- Ti<sub>4</sub>RuBi<sub>2</sub> in I4/mcm: r2SCAN mean net atomic charge of Ti from Bader analysis 1.16 e, mean net atomic charge of Ru from Bader analysis -2.12 e, mean net atomic charge of Bi from Bader analysis -1.26 e
- Y<sub>3</sub>ScSi<sub>2</sub> in Immm: r2SCAN (ρλ)_max (worst transport axis) 52.2 ×10⁻¹⁶ Ω m², spin polarization of the current 38 %
- CsScGeCl<sub>6</sub> in P312: r2SCAN+rVV10 11 component of the elastic stiffness tensor in Voigt notation 28.6 GPa, 12 component of the elastic stiffness tensor in Voigt notation 21.8 GPa, 13 component of the elastic stiffness tensor in Voigt notation 13.4 GPa, 33 component of the elastic stiffness tensor in Voigt notation 18.0 GPa, 44 component of the elastic stiffness tensor in Voigt notation 7.6 GPa, 15 component of the elastic stiffness tensor in Voigt notation 4.1 GPa
- tetragonal La2MnCdAs2O2 in P-4m2: r2SCAN energy above hull (E<sub>hull</sub>) 21 meV atom⁻¹, crystal binding energy relative to isolated atoms 5.03 eV/atom, crystal density 6.47 g/cm³
- Ba<sub>3</sub>BiTe in P2<sub>1</sub>/m: r2SCAN+rVV10 11 component of the elastic stiffness tensor in Voigt notation 35.6 GPa, 12 component of the elastic stiffness tensor in Voigt notation 21.4 GPa, 13 component of the elastic stiffness tensor in Voigt notation 10.1 GPa, 22 component of the elastic stiffness tensor in Voigt notation 48.3 GPa, 23 component of the elastic stiffness tensor in Voigt notation 9.6 GPa, 33 component of the elastic stiffness tensor in Voigt notation 37.5 GPa
- LiCrMo<sub>2</sub>O<sub>8</sub> in P-1: r2SCAN+U shifted to the HSE06 gap direct-transition absorption onset at α = 1 × 10⁴ cm⁻¹ 3.97 eV, computed E<sub>onset</sub> − E<sub>g</sub> 0.01 eV, direct-transition absorption onset at α = 10 × 10⁴ cm⁻¹ 4.62 eV, α at 589 nm (direct transitions only) 0.00 per μm, η<sub>max</sub> of an ideal 0.5 μm thick solar cell (direct transitions only) 0.0 %
- Pd<sub>5</sub>Au in Cmmm: r2SCAN (remark: metallic, and in good metals electrons carry most of the heat) B/G 3.78, longitudinal speed of sound 4.28 km/s, transverse sound velocity 1.89 km/s, mean sound speed 2.13 km/s, Debye temperature T<sub>D</sub> 256 K, theoretical minimum κ<sub>L</sub> 0.73 W/(m K)
- MnPtI6 in P-31m: r2SCAN+U+rVV10 absolute local spin moment on Mn including SOC 4.57 μB
- ZrPd<sub>4</sub>Zn<sub>2</sub>Ga in P4/mmm: r2SCAN Zr 4d partial density of states at the Fermi level per eV per Zr atom 1.10, Pd 4d partial density of states at the Fermi level per eV per Pd atom 0.22, Zn 3d partial density of states at the Fermi level per eV per Zn atom 0.009, Ga 4s partial density of states at the Fermi level per eV per Ga atom 0.094, Ga 4p partial density of states at the Fermi level per eV per Ga atom 0.37
- monoclinic Rb2CeCu2Se4 in C2/m, #12: r2SCAN E<sub>g</sub> (r2SCAN, no SOC) 0.25 eV
- La4ZnSe2S in P2/m: r2SCAN+rVV10 enthalpy of formation -1.78 eV/atom
- SeBrCl3 in Cc: r2SCAN+rVV10 mean Bader atomic volume of selenium 14.6 Å3, mean Bader atomic volume of bromine 34.0 Å3, mean Bader atomic volume of chlorine 29.2 Å3